Computed values

Q: What does HSE06 give for SrCo₂In₂ (I4/mmm) (remark: doubtful: the cell is unstable against strain in DFT)?
A: The Hill shear modulus is 27.85 GPa, the modulus of elasticity (Hill average) is 73.20 GPa, the C11 is 154.1 GPa, the C12 is 17.64 GPa, the C13 is 38.68 GPa and the C33 is 98.23 GPa.

Task: estimate the PBEsol result for GaAl₆As₅Bi₂ (R3m).
Answer: Hill shear modulus 30.08 GPa, modulus of elasticity (Hill average) 77.23 GPa, C11 102.6 GPa, C12 41.05 GPa, C13 32.52 GPa and C33 118.0 GPa

Q: What does optPBE-vdW give for SrCd2TeO6 (R-3)?
A: The Hill shear modulus is 53.87 GPa, the modulus of elasticity (Hill average) is 138.5 GPa, the C11 is 198.6 GPa, the C12 is 83.31 GPa and the C13 is 62.93 GPa.

Task: estimate the PBEsol result for cesium chloroplatinate (Fm-3m).
Answer: Hill shear modulus 6.74 GPa, modulus of elasticity (Hill average) 16.96 GPa, C11 18.93 GPa, C12 8.04 GPa and C44 7.78 GPa

Q: What does SevenNet-l3i5 (machine-learned potential) give for ScAuCo₄ (F-43m)?
A: The Hill shear modulus is 46.46 GPa, the modulus of elasticity (Hill average) is 125.3 GPa, the C11 is 195.1 GPa, the C12 is 109.8 GPa, the C44 is 49.17 GPa and the polycrystalline Poisson's ratio ν (Hill average) is 0.349.

Q: What does PET-OMAD-S (machine-learned potential) give for Ag₂LiSbTe₄ (I-42m)?
A: The Hill shear modulus is 13.02 GPa, the modulus of elasticity (Hill average) is 34.83 GPa, the C11 is 45.71 GPa, the C12 is 28.38 GPa, the C13 is 30.78 GPa and the C33 is 50.27 GPa.

Q: What does PET-OMAD-S (machine-learned potential) give for Ga₃AlP₂As₂ (Cmm2)?
A: The Hill shear modulus is 39.99 GPa, the modulus of elasticity (Hill average) is 101.3 GPa, the polycrystalline Poisson's ratio ν (Hill average) is 0.267, the empirical-model Hv is 6.038 GPa, the longitudinal sound speed in the polycrystalline material is 5.389 km/s and the polycrystalline shear wave velocity is 3.037 km/s.

Q: What does PET-OMat-S (machine-learned potential) give for MnFe₅Al₃ (Fmm2)?
A: The Hill shear modulus is 83.54 GPa, the modulus of elasticity (Hill average) is 214.1 GPa, the largest normal-mode wavenumber at the simulation cell's Brillouin-zone center is 365.6 1/cm, the polycrystalline Poisson's ratio ν (Hill average) is 0.281, the longitudinal sound speed in the polycrystalline material is 6.406 km/s and the polycrystalline shear wave velocity is 3.534 km/s.

Q: What does PET-MAD-S 1.6 (machine-learned potential) give for KCdTlCl₆ (P312)?
A: The Hill shear modulus is 6.45 GPa, the modulus of elasticity (Hill average) is 17.00 GPa, the C11 is 35.45 GPa, the C12 is 19.31 GPa, the C13 is 10.88 GPa and the C33 is 12.93 GPa.

Q: What does PET-OMat-S (machine-learned potential) give for KTlS (P3m1)?
A: The Hill shear modulus is 6.12 GPa, the modulus of elasticity (Hill average) is 15.64 GPa, the C11 is 21.86 GPa, the C12 is 7.92 GPa, the C13 is 6.80 GPa and the C33 is 19.61 GPa.

Q: What does PET-OMat-S (machine-learned potential) give for TaGa₂Al (I4/mmm)?
A: The Hill shear modulus is 83.87 GPa, the modulus of elasticity (Hill average) is 207.0 GPa, the C11 is 221.1 GPa, the C12 is 95.48 GPa, the C13 is 75.30 GPa and the C33 is 232.5 GPa.

Q: What does PET-MAD-S 1.6 (machine-learned potential) give for SrPdSi (P6₃/mmc)?
A: The Hill shear modulus is 28.49 GPa, the modulus of elasticity (Hill average) is 76.09 GPa, the C11 is 136.5 GPa, the C12 is 89.43 GPa, the C13 is 41.93 GPa and the C33 is 100.4 GPa.